Calculated properties

At the hybrid DFT (HSE06) level, Ta8AgAu3 in P1, No. 1 (remark: doubtful: it includes the strain energy of another functional's geometry) shows a mixing enthalpy with respect to C2/m Ta2Au and C2/m Ta2Ag of -0.815 meV atom⁻¹.